1. Y$_{4}$PtGa$_{12}$ intermetallic [Im-3m]: DFT (r2SCAN) magnetic moment 0.00 μB per atom
2. yttrium arsenide [F-43m]: hybrid DFT (HSE06) magnetic moment 0.00 μB per atom
3. chlorotrifluoromethane [Cmc2$_{1}$]: hybrid DFT (HSE06) calculated least direct gap 8.44 eV, density 1.48 g/cm³, energy above competing phases 21 meV/atom
4. BaReN$_{2}$ (barium rhenium nitride) [P4/mmm]: DFT (r2SCAN) formation energy -0.57 eV per atom
5. YCuO$_{3}$ (yttrium copper oxide) [R-3c]: DFT (r2SCAN) formation energy -2.23 eV per atom
6. TiCl$_{2}$F [P4$_{2}$/mmc]: HSE06+D3 largest atomic moment 0.67 μB, magnetisation 0.00 T, lead of parallel spins over the best other order 0.0 meV per magnetic atom
7. AlPO4 [C2]: G0W0 with the Bethe-Salpeter equation (from r2SCAN) calculated optical gap by G0W0 and the Bethe-Salpeter equation 8.15 eV, energy of the lowest direct exciton by G0W0 and the Bethe-Salpeter equation 8.19 eV, calculated binding energy of the exciton that the optical gap counts 1.50 eV; vs experiment: AlPO4 (phase not stated): optical gap = 8.1 eV
8. LiOH·H2O [Ama2]: r2SCAN+rVV10 density 1.57 g/cm³, cohesive energy 3.76 eV/atom; vs experiment: LiOH(H2O) (monoclinic, C2/m): density = 1510 kg/m³ (298 K)
9. ScBe4Al [F-43m]: DFT (r2SCAN) density 2.59 g/cm³, cohesive energy 3.83 eV/atom, states at Fermi level 0.32 per eV per atom
10. chromium niobate [Cmmm], start: r²SCAN: spin-polarised G0W0@r2SCAN (with PBE+U's spin-orbit coupling added) band gap by G0W0 from r2SCAN with spin-orbit coupling 1.47 eV, splitting of the conduction edge between the spins by G0W0 from r2SCAN with spin-orbit coupling 0.00 eV, margin from the conduction edge up to the lowest empty d level by G0W0 from r2SCAN with spin-orbit coupling 0.00 eV
11. Pt₂Ni₂FeTh [Cm, #8]: DFT (r2SCAN) formation energy -0.54 eV per atom
12. NbTaS$_{2}$Cl$_{6}$ [P-1]: hybrid DFT (HSE06) calculated band gap 2.52 eV
13. NiCoF4 [P21/c]: DFT (r2SCAN) magnetic moment 0.00 μB per atom
14. CmWO$_{3}$N [P1]: r2SCAN+rVV10 calculated least direct gap 3.11 eV
15. ordered Na$_{0.8}$Li$_{0.2}$F [C2/m]: DFT (r2SCAN) magnetic moment 0.00 μB per atom
16. Li$_{2}$MgBi intermetallic [F-43m]: DFT (r2SCAN) formation energy -0.30 eV per atom